Calculated properties

Compound; Symmetry; Functional; Remark; Formation energy [eV per atom]
Li3AgI4; Pc; PBEsol+D3(BJ); doubtful: it includes the strain energy of another functional's geometry; -1.25
Li3LaAs2; P-3m1; RPA@r²SCAN; -; -1.12
Fe3Co4Pd3; P3m1; r²SCAN; -; 0.07
AlB2N2As; Imm2; PBEsol; -; -0.55